formula, system, theory, remark, result
PtS₂-supported PtSSe layer (S-Pt-Se upward) in AbC BaC registry, "atomic planes listed from the bottom, A/B/C for anions, layers strained to share one in-plane unit cell", LDA, not checked against measurements, energy difference relative to the AbC AcB stacking configuration 3.29 meV per unit cell; vdW gap d_vdW (atomic plane to atomic plane) 2.591 Å; potential step ΔV (upper minus lower vacuum) 518.8 mV; interlayer shear mode (SM) frequency for rigid layers 21.8 cm⁻¹; rigid-layer LBM frequency 33.9 cm⁻¹
clean 4H-SiC(112̄0) surface, "surface C atom (bonded to 3 Si, and to P of the adsorbate; level with the adsorbate-free surface's top heavy atom) beside reacted PH3 (split into PH2 (on C) and H (on Si)), 0.93 nm⁻² coverage", PBEsol ΔSCF on r2SCAN+rVV10 geometries, "its lab check passed, but had no case like this; other products may be lower", "C 1s core ionization energy (relative to the vacuum level of the surface with no adsorbate, calibrated using one experimental peak) 289.35 eV; C 1s binding energy shift relative to the substrate peak 1.25 eV"
amorphous oxide of In and Zn in the atomic ratio 1:1, "O atom (bonded to 1 In and 2 Zn; 3.07 Å from the defect) at an O vacancy holding one H (charge -1; as H on metal; the missing O was bonded to 1 In and 2 Zn; nearest metals Zn at 1.7 Å, In at 1.9 Å, Zn at 2.0 Å, Zn at 3.1 Å and Zn at 3.4 Å)", HSE06 on r2SCAN geometries, "such values missed their lab check; a learned potential made the glass; it may ionize in a larger cell; metals trap two of the electrons, and in HSE06 such forms are almost never as stable as charge +1", ¹⁷O C_Q 4.97 MHz
CH₃CH₂I(a) → CH₃CHI(a) + H(a) on the Ru(0001) surface with a preadsorbed chlorine density of 5.9 atoms/nm², 1.02 nm² of surface per periodic cell, optB88-vdW//rev-vdW-DF2, "the same calculation in rev-vdW-DF2 missed its lab check on clean surfaces' barriers; the barrier may be too high, as the path starts above the reactants' lowest state; any barrier to entering the layer is left out", transition-state energy referenced to the vapor-phase reactant -0.18 eV